Simulation summary

r2SCAN+rVV10 run on pristine molybdenum (110) substrate, Cl atom (bonded to 3 Mo of the surface; one of 2 alike) of reacted Cl2 (split into 2 × Cl (on Mo)), adsorption density 0.89 nm⁻² (remark: other products may be lower) finished: d_min(Cl_ads–Mo_surf) = 2.50 Å, d_max(Cl–Mo) to the surface = 2.56 Å, height z (z = 0 at the top heavy atom of the adsorbate-free surface) = 1.9 Å